β-Si3N4(0001) with 6.0 NH2 and 6.0 NH per nm², etch step (*N)2(*NH)SiF + HCl(g) + NH3(g) → (*N)2SiClF···*NH2 + NH3(g) (HCl adding across the Si-N back bond (to *NH), with NH3 as the proton's relay), 1.50 nm² cell by transition-state theory on HSE06-D3(BJ)//r2SCAN+rVV10 with a CCSD(T) cluster correction (remark: r2SCAN+rVV10 missed its lab check on barriers; a higher saddle may lie on the way; a proton is already shared or passed in the adsorbed state; the saddle covers only a later part of the step) -> log10(k/s⁻¹) for barrier crossing from the adsorbed state at 25 °C -37.2, log10(k/s⁻¹) for barrier crossing from the adsorbed state at 250 °C -15.9, log10(k/s⁻¹) for barrier crossing from the adsorbed state at 600 °C -4.5
α-SiO2 (cristobalite) (101) functionalized with 4.9 NH2 groups per nm², etch step (*O)3Si(NH2) + HF(g) + H2O(g) → (*O)3SiF + H2O(g) + NH3(g) (HF replacing NH2, with H2O as the proton's relay), 1.63 nm² slab model by transition-state theory on rev-vdW-DF2//r2SCAN+rVV10 (remark: r2SCAN+rVV10 missed its lab check on barriers; the surface is metastable, as it has a lower form) -> log10(k/s⁻¹) for barrier crossing from the adsorbed state at 25 °C -0.5, log10(k/s⁻¹) for barrier crossing from the adsorbed state at 250 °C 4.8, log10(k/s⁻¹) for barrier crossing from the adsorbed state at 600 °C 7.5
Ge(111) with a single hydrogen atom chemisorbed on each first-layer germanium atom, etch step (*Ge)GeCl3 → *GeCl + GeCl2(g) (GeCl2 leaving; once the site has reacted with 2 HCl), 1.25 nm² slab model by transition-state theory on HSE06-D3(BJ)//r2SCAN+rVV10 with a ωB97M-V cluster correction (remark: r2SCAN+rVV10 missed its lab check on barriers) -> base-10 logarithm of the rate constant k (s⁻¹) for crossing the activation barrier at 25 °C -2.3, base-10 logarithm of the rate constant k (s⁻¹) for crossing the activation barrier at 250 °C 4.4, base-10 logarithm of the rate constant k (s⁻¹) for crossing the activation barrier at 600 °C 8.1